{"formula": "MgPd3B", "sg": "I4/mcm, tetragonal", "xc": "r²SCAN", "net magnetization [Bohr magnetons per atom]": 0.00}